DFT results

Task: estimate the r2SCAN result for rhombohedral NdOF.
Answer: VB1–VB2 splitting 0.49 eV

Task: estimate the r2SCAN result for Mg2BN2Cl in Pbca.
Answer: VB1–VB2 splitting 0.00 eV

Task: estimate the r²SCAN+rVV10 result for C5H9LuN2O8 in C222_1.
Answer: VB1–VB2 splitting 0.00 eV

Q: What does r2SCAN give for LiAgInF5 in C2/c?
A: The VB1–VB2 splitting is 0.00 eV.

Task: estimate the r²SCAN+rVV10 result for WMo2Te4Se2 in P3m1.
Answer: VB1–VB2 splitting 0.10 eV

Task: estimate the r2SCAN result for Cd2UWO8 in Cmmm.
Answer: VB1–VB2 splitting 0.13 eV

Q: What does r²SCAN+rVV10 give for C15H6F4INO in P21?
A: The VB1–VB2 splitting is 0.00 eV.

Q: What does r2SCAN give for Ba2Zn2O2TeSe in P3m1?
A: The VB1–VB2 splitting is 0.00 eV.

Q: What does r²SCAN+rVV10 give for C6H12O in Pc?
A: The VB1–VB2 splitting is 0.00 eV.

Task: estimate the r²SCAN+rVV10 result for CsRbBr2 in P4/mmm.
Answer: VB1–VB2 splitting 0.00 eV

Q: What does r2SCAN give for BaGa12O19 in P63mc?
A: The VB1–VB2 splitting is 0.00 eV.

Q: What does r2SCAN give for CeHf7O16 in P1?
A: The VB1–VB2 splitting is 0.07 eV.